Computed values

The Sn$_{Sc}$ defect (next to 4 S and 2 Se) in a sheet of ordered Sc$_2$S$_{1.5}$Se$_{1.5}$ (1 in 8) was studied in DFT-PBE (remark: doubtful: the moment doesn't fit the electron count, so bands are partly filled on this k-mesh), where its total spin moment per cell equals 0.555 μ_B and its maximum atom-resolved spin moment equals 0.131 μ_B.
Within DFT-PBEsol, the V$_{Fe}$ (q = 0) defect (next to 4 As, 4 Fe and 1 Sb) in ordered Fe$_2$Sb$_{0.5}$As$_{0.5}$ (No. 99) (24-atom cell) (remark: doubtful) is found to have a total spin moment per cell of 28.05 μ_B.